First-principles data

When the calcium-zirconium pair (CaAl–ZrAl) in corundum (Al₂O₃) (charge -1, spin 1/2, about C3 symmetry, nucleus: Al with 6 O at 1.84 to 2.01 Å, 3.53 Å from the atom with the most spin, mean of 3 alike) is calculated with DD-PBE0 on HSE06 geometries (remark: the isotropic part lacks core polarization), the isotropic ²⁷Al HFCC is 3.94 MHz and the axial part b of the aluminum-27 hyperfine interaction (A∥ = A_iso + 2b) is 0.60 MHz. When chlorine at an interstitial site (Clᵢ) in NbN (No. 187) (energetically most favorable site, Cl from gaseous Cl₂ dislodges N and takes its place, 6 Nb and 9 N around Cl, host N moved off regular sites) is calculated with r²SCAN+rVV10 on rescaled r²SCAN geometries (remark: not checked against measurements; the small cell strains the interstitial, raising its energy), the heat of solution without zero-point correction is 7.96 eV and the heat of solution with the ZPE correction calculated in r2SCAN is 8.02 eV. When the reaction Al(CH3CH(CH2)CH3)3* → Al(CH3CH(CH2)CH3)2* + CH3CH(CH2)CH3* on Al/Ni-terminated NiAl(110) precovered with 1.8 CH3CH(CH2)CH3 per nm² (lateral cell area: 1.64 nm²) is calculated with harmonic transition-state theory on r²SCAN+rVV10//rev-vdW-DF2 (remark: the same calculation in rev-vdW-DF2 missed its lab check on clean surfaces' barriers; may be too fast, as any rise to the separated fragments isn't counted), the log₁₀ of the reaction probability per gas-surface collision at 300 °C, without blocking by the layer is 0.0. We ran ωB97M-V/SMD//B3LYP-D4 on the aqueous cleavage of the Si-O bond of Si(SiH3)3-OH (a cluster model of silicon) by OH⁻ (with 3 extra explicit water molecules and 1 M etchant, via an associative route) (remark: this method missed its lab check) and found that its gas-phase electronic energy component of the Gibbs free energy of activation at 25 °C is 26.0 kJ mol⁻¹, its solvation contribution to the Gibbs free energy of activation (implicit solvent, 25 °C) is 11.9 kJ mol⁻¹, its ΔZPE term of the free-energy barrier ΔG‡ at 25 °C is 2.5 kJ mol⁻¹, its thermal enthalpy contribution to ΔG‡ at 25 °C is -6.2 kJ mol⁻¹ and its entropic component of the activation free energy (−TΔS, 25 °C) is 18.2 kJ mol⁻¹. When silicon at an interstitial site (Siᵢ) in NbC (No. 225) is calculated with DFT (r2SCAN), the Si Bader charge is 2.54 e, the atomic magnetic moment of silicon is 0 μB, the defect relaxation volume is 16.6 Å3, the shortest Si-C interatomic distance is 1.86 Å and the shortest Si-Nb interatomic distance is 2.35 Å. We ran PBEsol on r²SCAN geometries on gold in place of an tantalum atom in amorphous Ni₅₀Ta₅₀ (site average) (remark: the same calculation in r2SCAN missed its lab check; a learned potential made the glass; only 2 sites gave a value; sites were chosen for an easy hop of the host's atom) and found that its vacancy-mechanism activation energy referenced to Ta self-diffusion, ΔEm − Eb with Eb positive for attraction is 0.16 eV. When the reaction Mo(CO)₆* → Mo(CO)₅* + CO* on Si-terminated tetragonal MoSi₂(112) precovered with 6.1 Cl per nm² (lateral cell area: 1.65 nm²) is calculated with optB88-vdW//rev-vdW-DF2 (remark: the same calculation in rev-vdW-DF2 missed its lab check on clean surfaces' barriers; the surface itself rearranges; the search may have missed a lower arrangement of the layer; may include a further rebuilding of the surface; it binds differently on the clean surface), the transition-state destabilization relative to the clean surface, both energies referenced to the gas (positive = less stable) is 0.76 eV. When bismuth in place of an ruthenium atom in amorphous Ru₃₇Ta₃₇N₂₆ (site average) is calculated with PBEsol on r²SCAN geometries (remark: not checked against measurements; a learned potential made the glass; only 2 sites gave a value), the E_sub with μ_Bi and μ_Ru set to the bulk elements is 1.62 eV. When the reaction CH2CHCH* → CH2CH* + CH* on N/Ti-terminated TiN(100) is calculated with r²SCAN+rVV10//rev-vdW-DF2 (remark: not checked against measurements), the reaction energy with each species adsorbed separately is 1.25 eV. We ran ωB97M-V/SMD//B3LYP-D4 on the reaction of H₂O₂ with Sn(OH)–OSnOH (model compound for SnO) in water that cleaves the Sn–O linkage but not the reagent's O–O bond (3 added explicit waters, c(etchant) = 1 mol/L, via initial addition of the new group to the metal) (remark: this method missed its lab check; includes the metal's uptake of water; the metal may hold too few waters; forms with a further bridge, which can be much lower, were left out) and found that its electronic complexation energy (reactant complex minus separated reactants) is -143.1 kJ mol⁻¹, its electronic energy of the first transition state relative to the separated reactants (Sn-O forms, Sn-O breaks and H transfer) is -103.9 kJ/mol, its first-intermediate electronic energy (after the metal binds a new group other than water, before bond cleavage) referenced to the reactants at infinite separation is -143.7 kJ mol⁻¹, its ΔEel of the second saddle point vs. separated reactants, Sn-O forms and H transfer is -116.4 kJ mol⁻¹, its relative electronic energy of intermediate 2 with the bond uncleaved and a new ligand other than water at the metal center (separated reactants = 0) is -130.2 kJ mol⁻¹ and its electronic energy of the third transition state (Sn–O bond breaking with hydrogen transfer) with respect to the isolated reactants is -103.2 kJ mol⁻¹. We ran LDA on r²SCAN+rVV10 geometries on Mn-for-Zn substitution at the (213̄0) 180° domain wall of wurtzite-structure ZnO (kinked IDB*, kink spacing 2½ cells, migrating by kink motion, charge state 0, one defect per 89 Å² of wall) (remark: not checked against measurements) and found that its Eb to the domain wall (positive if attractive) is 0.019 eV and its magnitude of ΔE between the domains on either side of the wall is 0.000 eV. When a neutral Sb atom on N's site in H-covered AlN(0001)-2×2 with N adatoms (lateral cell size 1.00 nm²) is calculated with RPBE//r²SCAN+rVV10 (remark: r2SCAN+rVV10 missed its lab check; includes a rearrangement of the surface), the segregation energy from the sixth atomic layer to an adatom's place (negative if favourable) is -7.58 eV, the segregation energy from the sixth atomic layer to the second atomic layer (negative if favourable) is -7.67 eV and the segregation energy from the sixth atomic layer to the fourth atomic layer (negative if favourable) is -0.69 eV.